Relaxed structures from a DFT study of Ru(tmm)(CO)3 adsorbed on Ru(10-15) precovered with 11.8 H per nm²

They can include metastable forms and reference structures, such as a clean host or a free molecule. Learned potentials proposed many of the starting structures, and made any amorphous part.

A slab (C7H26O3Ru101), relaxed in rev-vdW-DF2 with the first 50 atoms held:
137
Lattice="14.2115 0 0 -6.4626 11.9131 0 0 0 27.5" pbc="T T F"
Ru 7.378 0.919 6
Ru 6.086 3.301 6
Ru 4.793 5.684 6
Ru 3.501 8.067 6
Ru 2.208 10.449 6
Ru 0.273 0.148 6.134
Ru -1.02 2.53 6.134
Ru -2.312 4.913 6.134
Ru -3.605 7.296 6.134
Ru -4.897 9.678 6.134
Ru 4.793 1.058 6.803
Ru 3.501 3.441 6.803
Ru 2.208 5.824 6.803
Ru 0.916 8.206 6.803
Ru -0.377 10.589 6.803
Ru 11.899 0.287 6.937
Ru 10.607 2.67 6.937
Ru 9.314 5.053 6.937
Ru 8.022 7.435 6.937
Ru 6.729 9.818 6.937
Ru 2.208 1.198 7.607
Ru 0.916 3.581 7.607
Ru -0.377 5.963 7.607
Ru -1.669 8.346 7.607
Ru -2.962 10.729 7.607
Ru 9.314 0.427 7.741
Ru 8.022 2.81 7.741
Ru 6.729 5.192 7.741
Ru 5.437 7.575 7.741
Ru 4.144 9.957 7.741
Ru -0.377 1.338 8.41
Ru -1.669 3.72 8.41
Ru -2.962 6.103 8.41
Ru -4.254 8.485 8.41
Ru -5.547 10.868 8.41
Ru 6.729 0.567 8.544
Ru 5.437 2.949 8.544
Ru 4.144 5.332 8.544
Ru 2.852 7.714 8.544
Ru 1.559 10.097 8.544
Ru 11.25 1.477 9.214
Ru 9.957 3.86 9.214
Ru 8.665 6.242 9.214
Ru 7.372 8.625 9.214
Ru 6.08 11.008 9.214
Ru 4.144 0.706 9.348
Ru 2.852 3.089 9.348
Ru 1.559 5.471 9.348
Ru 0.267 7.854 9.348
Ru -1.026 10.237 9.348
Ru 8.666 1.625 10.01
Ru 7.371 4.005 10.014
Ru 6.074 6.381 10.018
Ru 4.789 8.774 10.005
Ru 3.497 11.152 10.008
Ru 1.554 0.836 10.12
Ru 0.268 3.219 10.12
Ru -1.025 5.611 10.12
Ru -2.317 7.99 10.126
Ru -3.614 10.371 10.125
Ru 6.076 1.755 10.771
Ru 4.773 4.133 10.761
Ru 3.48 6.522 10.777
Ru 2.18 8.896 10.771
Ru 0.903 11.277 10.782
Ru 13.175 0.968 10.924
Ru 11.875 3.359 10.941
Ru 9.292 8.12 10.935
Ru 7.994 10.502 10.94
Ru 10.595 5.731 10.972
Ru 3.47 1.889 11.6
Ru 2.182 4.28 11.624
Ru 0.89 6.668 11.621
Ru -0.378 9.036 11.618
Ru -1.671 11.421 11.617
Ru 10.549 1.124 11.726
Ru 9.282 3.51 11.697
Ru 7.983 5.876 11.739
Ru 6.684 8.266 11.727
Ru 5.401 10.658 11.728
Ru 0.91 1.994 12.41
Ru -0.439 4.417 12.408
Ru -1.689 6.755 12.379
Ru 4.114 8.385 12.444
Ru -2.944 9.175 12.392
Ru 2.827 10.797 12.444
Ru -4.311 11.567 12.411
Ru 7.969 1.249 12.479
Ru 6.682 3.616 12.496
Ru 5.363 5.989 12.503
H 3.78 0.5 12.999
H 2.453 2.932 13.031
H 1.135 5.348 13.001
H -1.348 9.966 13.022
Ru 12.555 2.181 13.121
H 8.271 2.978 13.222
Ru 11.229 4.548 13.2
H 6.923 5.311 13.243
Ru 10.027 7.001 13.193
H 5.646 7.672 13.239
Ru 8.757 9.324 13.173
Ru 7.315 11.709 13.239
Ru 5.456 1.453 13.289
Ru 4.178 3.79 13.294
Ru 2.885 6.216 13.304
Ru 0.337 10.976 13.304
H 8.533 6.201 13.447
H 7.293 8.486 13.438
Ru 1.669 8.628 13.355
H -0.048 3.044 13.644
H 1.219 0.644 13.687
H -1.298 5.415 13.672
H -2.627 7.821 13.682
H -3.935 10.198 13.681
Ru 10.94 0.072 14.211
C 10.878 2.106 14.16
H 7.707 10.274 14.223
H 10.335 5.693 14.313
H 6.173 0.324 14.447
H 9.104 8.018 14.363
H 4.948 2.689 14.497
H 3.53 4.975 14.451
O 10.35 3.077 14.7
H 4.759 9.293 14.75
C 6.349 11.836 15.082
C 2.57 7.783 15.219
C 2.644 9.239 15.162
C 1.346 9.882 15.207
C 3.978 9.947 15.18
H 1.358 10.977 15.344
H 3.531 7.261 15.359
C 9.942 0.463 15.754
H 1.747 7.342 15.794
H 0.545 9.383 15.764
H 4.26 10.106 16.235
O 6.741 11.826 16.195
O 9.336 0.706 16.708

A slab (C7H26O3Ru101), relaxed in rev-vdW-DF2 with the first 50 atoms held:
137
Lattice="14.2115 0 0 -6.4626 11.9131 0 0 0 27.5" pbc="T T F"
Ru 7.378 0.919 6
Ru 6.086 3.301 6
Ru 4.793 5.684 6
Ru 3.501 8.067 6
Ru 2.208 10.449 6
Ru 0.273 0.148 6.134
Ru -1.02 2.53 6.134
Ru -2.312 4.913 6.134
Ru -3.605 7.296 6.134
Ru -4.897 9.678 6.134
Ru 4.793 1.058 6.803
Ru 3.501 3.441 6.803
Ru 2.208 5.824 6.803
Ru 0.916 8.206 6.803
Ru -0.377 10.589 6.803
Ru 11.899 0.287 6.937
Ru 10.607 2.67 6.937
Ru 9.314 5.053 6.937
Ru 8.022 7.435 6.937
Ru 6.729 9.818 6.937
Ru 2.208 1.198 7.607
Ru 0.916 3.581 7.607
Ru -0.377 5.963 7.607
Ru -1.669 8.346 7.607
Ru -2.962 10.729 7.607
Ru 9.314 0.427 7.741
Ru 8.022 2.81 7.741
Ru 6.729 5.192 7.741
Ru 5.437 7.575 7.741
Ru 4.144 9.957 7.741
Ru -0.377 1.338 8.41
Ru -1.669 3.72 8.41
Ru -2.962 6.103 8.41
Ru -4.254 8.485 8.41
Ru -5.547 10.868 8.41
Ru 6.729 0.567 8.544
Ru 5.437 2.949 8.544
Ru 4.144 5.332 8.544
Ru 2.852 7.714 8.544
Ru 1.559 10.097 8.544
Ru 11.25 1.477 9.214
Ru 9.957 3.86 9.214
Ru 8.665 6.242 9.214
Ru 7.372 8.625 9.214
Ru 6.08 11.008 9.214
Ru 4.144 0.706 9.348
Ru 2.852 3.089 9.348
Ru 1.559 5.471 9.348
Ru 0.267 7.854 9.348
Ru -1.026 10.237 9.348
Ru 8.667 1.625 10.004
Ru 7.371 4.005 10.017
Ru 6.076 6.382 10.017
Ru 4.788 8.774 10.004
Ru 3.495 11.149 10.004
Ru 1.55 0.834 10.121
Ru 0.265 3.218 10.122
Ru -1.028 5.608 10.118
Ru -2.32 7.99 10.124
Ru -3.617 10.371 10.126
Ru 6.082 1.759 10.803
Ru 4.779 4.135 10.796
Ru 3.486 6.525 10.789
Ru 2.182 8.896 10.772
Ru 0.907 11.282 10.79
Ru 13.174 0.967 10.926
Ru 11.876 3.36 10.946
Ru 9.295 8.12 10.938
Ru 7.995 10.503 10.943
Ru 10.595 5.732 10.975
Ru 3.455 1.88 11.6
Ru 2.166 4.273 11.624
Ru 0.877 6.666 11.616
Ru -0.385 9.026 11.612
Ru -1.686 11.414 11.612
Ru 10.553 1.117 11.712
Ru 9.288 3.509 11.696
Ru 7.989 5.88 11.736
Ru 6.685 8.272 11.726
Ru 5.4 10.66 11.727
Ru 0.899 1.991 12.408
Ru -0.442 4.413 12.405
Ru -1.688 6.755 12.376
Ru 4.111 8.405 12.447
Ru -2.945 9.179 12.389
Ru 2.835 10.79 12.444
Ru -4.316 11.568 12.409
Ru 8.004 1.245 12.498
Ru 6.697 3.622 12.523
Ru 5.37 6.013 12.529
H 3.786 0.527 13.02
H 2.465 2.94 13.047
H 1.138 5.363 13.013
H -1.328 9.948 13.038
Ru 12.546 2.178 13.13
H 8.321 2.997 13.209
Ru 11.227 4.55 13.204
H 6.968 5.344 13.211
Ru 10.03 7.005 13.197
H 5.663 7.703 13.232
Ru 8.756 9.324 13.176
Ru 7.302 11.704 13.243
Ru 5.464 1.423 13.257
Ru 4.162 3.797 13.262
Ru 2.87 6.223 13.272
Ru 1.653 8.622 13.344
Ru 0.328 10.966 13.271
H 8.536 6.206 13.444
H 7.297 8.482 13.439
H -0.059 3.042 13.646
H 1.206 0.636 13.686
H -1.305 5.416 13.671
H -2.626 7.822 13.683
H -3.936 10.2 13.681
H 6.939 0.725 14.092
H 5.6 3.041 14.139
H 4.354 5.429 14.098
Ru 10.912 0.093 14.22
C 10.911 2.135 14.228
H 7.699 10.267 14.223
H 10.335 5.699 14.316
H 9.105 8.018 14.367
O 10.383 3.104 14.764
H 4.706 9.304 14.767
C 6.321 11.812 15.082
C 2.532 7.787 15.222
C 2.592 9.242 15.172
C 1.286 9.867 15.201
C 3.922 9.961 15.188
H 3.489 7.269 15.381
H 1.266 10.957 15.362
C 9.865 0.477 15.727
H 0.483 9.337 15.726
H 1.695 7.34 15.772
H 4.201 10.13 16.243
O 6.703 11.777 16.198
O 9.217 0.715 16.656

A slab (C7H26O3Ru101), relaxed in rev-vdW-DF2 with the first 50 atoms held:
137
Lattice="14.2115 0 0 -6.4626 11.9131 0 0 0 27.5" pbc="T T F"
Ru 7.378 0.919 6
Ru 6.086 3.301 6
Ru 4.793 5.684 6
Ru 3.501 8.067 6
Ru 2.208 10.449 6
Ru 0.273 0.148 6.134
Ru -1.02 2.53 6.134
Ru -2.312 4.913 6.134
Ru -3.605 7.296 6.134
Ru -4.897 9.678 6.134
Ru 4.793 1.058 6.803
Ru 3.501 3.441 6.803
Ru 2.208 5.824 6.803
Ru 0.916 8.206 6.803
Ru -0.377 10.589 6.803
Ru 11.899 0.287 6.937
Ru 10.607 2.67 6.937
Ru 9.314 5.053 6.937
Ru 8.022 7.435 6.937
Ru 6.729 9.818 6.937
Ru 2.208 1.198 7.607
Ru 0.916 3.581 7.607
Ru -0.377 5.963 7.607
Ru -1.669 8.346 7.607
Ru -2.962 10.729 7.607
Ru 9.314 0.427 7.741
Ru 8.022 2.81 7.741
Ru 6.729 5.192 7.741
Ru 5.437 7.575 7.741
Ru 4.144 9.957 7.741
Ru -0.377 1.338 8.41
Ru -1.669 3.72 8.41
Ru -2.962 6.103 8.41
Ru -4.254 8.485 8.41
Ru -5.547 10.868 8.41
Ru 6.729 0.567 8.544
Ru 5.437 2.949 8.544
Ru 4.144 5.332 8.544
Ru 2.852 7.714 8.544
Ru 1.559 10.097 8.544
Ru 11.25 1.477 9.214
Ru 9.957 3.86 9.214
Ru 8.665 6.242 9.214
Ru 7.372 8.625 9.214
Ru 6.08 11.008 9.214
Ru 4.144 0.706 9.348
Ru 2.852 3.089 9.348
Ru 1.559 5.471 9.348
Ru 0.267 7.854 9.348
Ru -1.026 10.237 9.348
Ru 8.664 1.624 10.009
Ru 7.371 4.002 10.017
Ru 6.072 6.376 10.02
Ru 4.789 8.775 10.004
Ru 3.496 11.152 10.01
Ru 1.555 0.835 10.117
Ru 0.269 3.219 10.12
Ru -1.023 5.61 10.119
Ru -2.315 7.992 10.125
Ru -3.607 10.374 10.126
Ru 6.076 1.758 10.763
Ru 4.77 4.125 10.77
Ru 3.481 6.516 10.777
Ru 2.18 8.896 10.77
Ru 0.904 11.275 10.779
Ru 13.177 0.97 10.93
Ru 11.874 3.358 10.941
Ru 9.295 8.118 10.936
Ru 7.997 10.503 10.943
Ru 10.595 5.732 10.973
Ru 3.472 1.855 11.594
Ru 2.168 4.278 11.62
Ru 0.891 6.668 11.621
Ru -0.377 9.029 11.618
Ru -1.678 11.446 11.626
Ru 10.548 1.124 11.728
Ru 9.277 3.505 11.7
Ru 7.993 5.885 11.731
Ru 6.686 8.266 11.726
Ru 5.404 10.658 11.726
Ru 0.919 1.976 12.4
Ru -0.443 4.417 12.407
Ru -1.685 6.756 12.378
Ru 4.113 8.383 12.443
Ru -2.941 9.189 12.386
Ru 2.824 10.795 12.445
Ru -4.311 11.57 12.382
Ru 7.961 1.236 12.482
Ru 6.674 3.594 12.544
Ru 5.352 6.009 12.506
H 2.463 3.002 13.044
H 1.129 5.344 12.995
H -1.377 10.021 13.016
Ru 12.555 2.179 13.124
H 8.266 2.969 13.235
Ru 11.223 4.548 13.201
H 7.004 5.332 13.15
Ru 10.039 7.01 13.195
Ru 8.762 9.332 13.175
Ru 7.32 11.706 13.241
Ru 5.427 1.399 13.277
Ru 4.16 3.747 13.331
Ru 2.889 6.214 13.299
H 5.646 7.68 13.251
Ru 0.323 10.97 13.302
H 8.53 6.216 13.428
H 7.295 8.496 13.435
Ru 1.668 8.623 13.354
H -0.051 3.042 13.631
H 1.227 0.655 13.682
H -1.303 5.406 13.673
H -2.618 7.825 13.683
H -3.924 10.205 13.672
C 10.867 2.097 14.142
H 5.704 3.981 14.103
Ru 10.941 0.063 14.211
H 7.731 10.282 14.237
H 10.338 5.697 14.315
H 4.391 2.353 14.422
H 9.116 8.029 14.365
H 6.021 0.219 14.459
H 3.445 4.917 14.452
O 10.342 3.069 14.684
H 4.755 9.282 14.748
C 6.347 11.834 15.084
C 2.556 7.777 15.219
C 2.639 9.234 15.16
C 1.344 9.882 15.201
C 3.976 9.937 15.178
H 1.363 10.98 15.328
H 3.512 7.247 15.359
C 9.957 0.456 15.761
H 1.729 7.343 15.793
H 0.542 9.395 15.767
H 4.259 10.092 16.234
O 6.744 11.831 16.195
O 9.358 0.699 16.72

A slab (C7H26O3Ru101), relaxed in rev-vdW-DF2 with the first 50 atoms held:
137
Lattice="14.2115 0 0 -6.4626 11.9131 0 0 0 27.5" pbc="T T F"
Ru 7.378 0.919 6
Ru 6.086 3.301 6
Ru 4.793 5.684 6
Ru 3.501 8.067 6
Ru 2.208 10.449 6
Ru 0.273 0.148 6.134
Ru -1.02 2.53 6.134
Ru -2.312 4.913 6.134
Ru -3.605 7.296 6.134
Ru -4.897 9.678 6.134
Ru 4.793 1.058 6.803
Ru 3.501 3.441 6.803
Ru 2.208 5.824 6.803
Ru 0.916 8.206 6.803
Ru -0.377 10.589 6.803
Ru 11.899 0.287 6.937
Ru 10.607 2.67 6.937
Ru 9.314 5.053 6.937
Ru 8.022 7.435 6.937
Ru 6.729 9.818 6.937
Ru 2.208 1.198 7.607
Ru 0.916 3.581 7.607
Ru -0.377 5.963 7.607
Ru -1.669 8.346 7.607
Ru -2.962 10.729 7.607
Ru 9.314 0.427 7.741
Ru 8.022 2.81 7.741
Ru 6.729 5.192 7.741
Ru 5.437 7.575 7.741
Ru 4.144 9.957 7.741
Ru -0.377 1.338 8.41
Ru -1.669 3.72 8.41
Ru -2.962 6.103 8.41
Ru -4.254 8.485 8.41
Ru -5.547 10.868 8.41
Ru 6.729 0.567 8.544
Ru 5.437 2.949 8.544
Ru 4.144 5.332 8.544
Ru 2.852 7.714 8.544
Ru 1.559 10.097 8.544
Ru 11.25 1.477 9.214
Ru 9.957 3.86 9.214
Ru 8.665 6.242 9.214
Ru 7.372 8.625 9.214
Ru 6.08 11.008 9.214
Ru 4.144 0.706 9.348
Ru 2.852 3.089 9.348
Ru 1.559 5.471 9.348
Ru 0.267 7.854 9.348
Ru -1.026 10.237 9.348
Ru 8.668 1.621 10.006
Ru 7.367 4.005 10.018
Ru 6.077 6.382 10.018
Ru 4.789 8.775 10.007
Ru 3.497 11.151 10.007
Ru 1.549 0.83 10.111
Ru 0.265 3.222 10.124
Ru -1.028 5.6 10.114
Ru -2.318 7.987 10.125
Ru -3.616 10.372 10.126
Ru 6.082 1.759 10.803
Ru 4.775 4.132 10.789
Ru 3.481 6.522 10.783
Ru 2.181 8.894 10.772
Ru 0.907 11.28 10.789
Ru 13.176 0.974 10.934
Ru 11.871 3.355 10.947
Ru 9.291 8.124 10.935
Ru 7.993 10.502 10.945
Ru 10.587 5.733 10.952
Ru 3.457 1.875 11.589
Ru 2.158 4.285 11.628
Ru 0.893 6.66 11.628
Ru -0.389 9.035 11.606
Ru -1.683 11.412 11.614
Ru 10.555 1.12 11.729
Ru 9.284 3.512 11.684
Ru 7.991 5.878 11.738
Ru 6.683 8.27 11.73
Ru 5.401 10.662 11.727
Ru 0.935 1.998 12.401
Ru -0.442 4.412 12.41
Ru -1.691 6.755 12.359
Ru 4.108 8.395 12.446
Ru -2.947 9.179 12.387
Ru 2.831 10.784 12.443
Ru -4.314 11.566 12.406
Ru 7.993 1.245 12.498
Ru 6.688 3.62 12.523
Ru 5.356 6.008 12.531
H 3.781 0.532 13.022
H -1.325 9.944 13.041
H 2.352 3.098 13.102
H 0.001 6.116 13.131
Ru 12.547 2.185 13.177
H 8.282 2.995 13.198
Ru 11.191 4.582 13.21
H 6.958 5.351 13.206
Ru 10.049 6.982 13.195
H 5.666 7.692 13.233
Ru 8.754 9.325 13.178
Ru 7.307 11.709 13.242
Ru 5.457 1.423 13.256
Ru 4.147 3.789 13.256
Ru 2.867 6.214 13.266
Ru 0.33 10.962 13.273
H 8.569 6.148 13.447
H 7.295 8.485 13.446
Ru 1.659 8.621 13.354
H 0.044 2.928 13.633
H 1.217 0.655 13.677
H -2.622 7.819 13.681
H -3.933 10.193 13.683
H -1.486 4.017 13.938
H 6.924 0.715 14.099
C 10.809 2.095 14.119
H 5.593 3.043 14.133
H 4.332 5.399 14.11
Ru 10.921 0.058 14.22
H 7.707 10.272 14.229
H 9.116 8.008 14.35
H 10.476 5.774 14.399
O 10.229 3.043 14.644
H 4.726 9.277 14.767
C 6.323 11.838 15.085
C 2.549 7.77 15.219
C 2.613 9.226 15.178
C 1.311 9.857 15.214
C 3.946 9.936 15.193
H 3.507 7.251 15.366
H 1.299 10.948 15.368
H 0.506 9.332 15.742
C 9.92 0.451 15.756
H 1.719 7.32 15.777
H 4.23 10.097 16.248
O 6.733 11.834 16.192
O 9.296 0.691 16.701

A slab (C7H26O3Ru101), relaxed in rev-vdW-DF2 with the first 50 atoms held:
137
Lattice="14.2115 0 0 -6.4626 11.9131 0 0 0 27.5" pbc="T T F"
Ru 7.378 0.919 6
Ru 6.086 3.301 6
Ru 4.793 5.684 6
Ru 3.501 8.067 6
Ru 2.208 10.449 6
Ru 0.273 0.148 6.134
Ru -1.02 2.53 6.134
Ru -2.312 4.913 6.134
Ru -3.605 7.296 6.134
Ru -4.897 9.678 6.134
Ru 4.793 1.058 6.803
Ru 3.501 3.441 6.803
Ru 2.208 5.824 6.803
Ru 0.916 8.206 6.803
Ru -0.377 10.589 6.803
Ru 11.899 0.287 6.937
Ru 10.607 2.67 6.937
Ru 9.314 5.053 6.937
Ru 8.022 7.435 6.937
Ru 6.729 9.818 6.937
Ru 2.208 1.198 7.607
Ru 0.916 3.581 7.607
Ru -0.377 5.963 7.607
Ru -1.669 8.346 7.607
Ru -2.962 10.729 7.607
Ru 9.314 0.427 7.741
Ru 8.022 2.81 7.741
Ru 6.729 5.192 7.741
Ru 5.437 7.575 7.741
Ru 4.144 9.957 7.741
Ru -0.377 1.338 8.41
Ru -1.669 3.72 8.41
Ru -2.962 6.103 8.41
Ru -4.254 8.485 8.41
Ru -5.547 10.868 8.41
Ru 6.729 0.567 8.544
Ru 5.437 2.949 8.544
Ru 4.144 5.332 8.544
Ru 2.852 7.714 8.544
Ru 1.559 10.097 8.544
Ru 11.25 1.477 9.214
Ru 9.957 3.86 9.214
Ru 8.665 6.242 9.214
Ru 7.372 8.625 9.214
Ru 6.08 11.008 9.214
Ru 4.144 0.706 9.348
Ru 2.852 3.089 9.348
Ru 1.559 5.471 9.348
Ru 0.267 7.854 9.348
Ru -1.026 10.237 9.348
Ru 8.667 1.618 10.019
Ru 7.37 4.002 10.02
Ru 6.08 6.38 10.022
Ru 4.789 8.766 10.02
Ru 3.496 11.148 10.021
Ru 1.564 0.846 10.119
Ru 0.271 3.23 10.119
Ru -1.023 5.616 10.117
Ru -2.319 7.992 10.111
Ru -3.604 10.373 10.117
Ru 6.066 1.75 10.766
Ru 4.772 4.133 10.766
Ru 3.482 6.516 10.769
Ru 2.188 8.897 10.769
Ru 0.895 11.279 10.769
Ru 13.172 0.979 10.95
Ru 11.88 3.36 10.949
Ru 10.58 5.738 10.939
Ru 9.286 8.125 10.941
Ru 8 10.511 10.95
Ru 3.486 1.894 11.619
Ru 2.195 4.276 11.619
Ru 0.908 6.653 11.62
Ru -0.379 9.048 11.636
Ru -1.683 11.43 11.62
Ru 10.583 1.118 11.732
Ru 9.284 3.499 11.732
Ru 8.003 5.882 11.724
Ru 6.706 8.259 11.727
Ru 5.416 10.646 11.732
Ru 0.887 2.025 12.377
Ru -0.398 4.412 12.377
Ru -1.727 6.771 12.375
Ru -3.02 9.16 12.375
Ru -4.273 11.559 12.377
Ru 7.962 1.235 12.509
Ru 6.667 3.618 12.511
Ru 5.374 5.994 12.516
Ru 4.08 8.387 12.514
Ru 2.799 10.772 12.51
Ru 12.568 2.193 13.149
Ru 11.271 4.589 13.144
Ru 9.987 6.96 13.148
H -1.376 8.503 13.097
Ru 8.702 9.331 13.146
Ru 7.399 11.726 13.15
H 9.592 0.581 13.245
H 8.292 2.959 13.246
H 7.012 5.329 13.232
H 5.723 7.731 13.21
H 4.423 10.127 13.236
Ru 5.442 1.413 13.284
Ru 4.148 3.789 13.284
Ru 2.854 6.172 13.287
Ru 1.59 8.559 13.291
Ru 0.289 10.961 13.292
H 1.281 0.685 13.644
H -0.02 3.082 13.643
H -1.343 5.461 13.669
H -3.906 10.191 13.67
H 12.638 0.685 14.158
H 11.359 3.08 14.159
H 10.099 5.48 14.194
H 8.826 7.87 14.204
H 7.503 10.234 14.168
H 6.049 0.213 14.479
H 4.74 2.573 14.474
H 3.414 4.928 14.467
H 2.151 7.328 14.479
H 0.974 9.776 14.472
H 6.932 6.942 15.264
H 5.787 9.153 15.254
C 6.193 6.598 15.989
C 5.078 8.754 15.98
H 6.205 5.53 16.217
C 4.971 7.333 16.155
H 4.212 9.381 16.202
C 4.15 6.913 17.253
O 8.789 9.313 17.338
H 4.112 5.853 17.508
H 3.262 7.497 17.5
C 7.783 8.794 17.552
Ru 6.092 7.92 17.815
C 6.695 6.624 19.096
C 5.373 9.167 19.084
O 7.04 5.816 19.841
O 4.903 9.919 19.82

A slab (C7H26O3Ru101), relaxed in rev-vdW-DF2 with the first 50 atoms held:
137
Lattice="14.2115 0 0 -6.4626 11.9131 0 0 0 27.5" pbc="T T F"
Ru 7.378 0.919 6
Ru 6.086 3.301 6
Ru 4.793 5.684 6
Ru 3.501 8.067 6
Ru 2.208 10.449 6
Ru 0.273 0.148 6.134
Ru -1.02 2.53 6.134
Ru -2.312 4.913 6.134
Ru -3.605 7.296 6.134
Ru -4.897 9.678 6.134
Ru 4.793 1.058 6.803
Ru 3.501 3.441 6.803
Ru 2.208 5.824 6.803
Ru 0.916 8.206 6.803
Ru -0.377 10.589 6.803
Ru 11.899 0.287 6.937
Ru 10.607 2.67 6.937
Ru 9.314 5.053 6.937
Ru 8.022 7.435 6.937
Ru 6.729 9.818 6.937
Ru 2.208 1.198 7.607
Ru 0.916 3.581 7.607
Ru -0.377 5.963 7.607
Ru -1.669 8.346 7.607
Ru -2.962 10.729 7.607
Ru 9.314 0.427 7.741
Ru 8.022 2.81 7.741
Ru 6.729 5.192 7.741
Ru 5.437 7.575 7.741
Ru 4.144 9.957 7.741
Ru -0.377 1.338 8.41
Ru -1.669 3.72 8.41
Ru -2.962 6.103 8.41
Ru -4.254 8.485 8.41
Ru -5.547 10.868 8.41
Ru 6.729 0.567 8.544
Ru 5.437 2.949 8.544
Ru 4.144 5.332 8.544
Ru 2.852 7.714 8.544
Ru 1.559 10.097 8.544
Ru 11.25 1.477 9.214
Ru 9.957 3.86 9.214
Ru 8.665 6.242 9.214
Ru 7.372 8.625 9.214
Ru 6.08 11.008 9.214
Ru 4.144 0.706 9.348
Ru 2.852 3.089 9.348
Ru 1.559 5.471 9.348
Ru 0.267 7.854 9.348
Ru -1.026 10.237 9.348
Ru 8.684 1.611 10.014
Ru 7.365 3.998 10.005
Ru 6.077 6.387 10.015
Ru 4.792 8.763 10.007
Ru 3.494 11.147 10.017
Ru 1.554 0.848 10.124
Ru 0.26 3.225 10.121
Ru -1.033 5.602 10.132
Ru -2.325 7.986 10.122
Ru -3.607 10.37 10.126
Ru 6.07 1.758 10.787
Ru 4.783 4.137 10.785
Ru 3.494 6.519 10.783
Ru 2.189 8.892 10.782
Ru 0.903 11.286 10.791
Ru 13.149 0.985 10.917
Ru 10.576 5.742 10.936
Ru 8.005 10.519 10.912
Ru 11.869 3.346 10.967
Ru 9.292 8.132 10.954
Ru 3.463 1.875 11.62
Ru 2.16 4.258 11.619
Ru 0.884 6.653 11.602
Ru -0.395 9.036 11.594
Ru -1.685 11.416 11.611
Ru 9.255 3.501 11.684
Ru 7.965 5.869 11.711
Ru 5.43 10.619 11.716
Ru 10.582 1.086 11.824
Ru 6.684 8.268 11.752
Ru 0.853 2.025 12.327
Ru -4.278 11.532 12.346
Ru -0.426 4.379 12.367
Ru -1.705 6.794 12.396
Ru -2.965 9.173 12.405
Ru 7.96 1.275 12.486
Ru 6.678 3.623 12.478
Ru 5.403 6.013 12.507
Ru 4.083 8.387 12.491
Ru 2.791 10.707 12.49
H 3.71 0.581 13.02
H 2.529 2.931 13.044
H 1.258 5.288 13.048
H -0.107 7.636 13.018
Ru 8.669 9.339 13.139
H -1.414 10.085 13.051
Ru 7.396 11.701 13.114
Ru 12.603 2.156 13.22
Ru 11.26 4.619 13.169
Ru 9.975 6.963 13.19
Ru 5.474 1.404 13.295
Ru 4.174 3.801 13.336
Ru 2.875 6.189 13.333
Ru 1.573 8.568 13.297
Ru 0.291 10.953 13.292
H 9.688 3.876 13.388
H 8.434 6.126 13.423
C 6.651 9.629 13.511
H -1.382 5.37 13.696
H -2.682 7.81 13.685
H -3.951 10.187 13.651
C 10.008 1.101 13.836
H 5.72 4.626 13.835
H 4.414 6.995 13.842
Ru 4.796 11.574 14.145
H 11.471 3.192 14.16
H 8.964 7.952 14.285
O 9.057 1.653 14.392
H 10.349 5.626 14.356
H 6.328 0.343 14.47
H 4.71 2.53 14.479
H 3.312 4.889 14.489
H 2.094 7.312 14.488
O 5.911 9.536 14.521
H 0.906 9.752 14.471
C 0.299 0.01 15.166
H 1.273 0.512 15.194
C -0.755 2.277 15.214
H 0.271 2.665 15.155
C 13.366 0.847 15.449
C 3.522 10.82 15.364
H 8.055 10.946 15.662
H -1.397 2.901 15.841
C 12.171 0.273 16.034
O 2.877 10.445 16.24
H 11.504 0.987 16.529
H 5.873 11.273 16.616
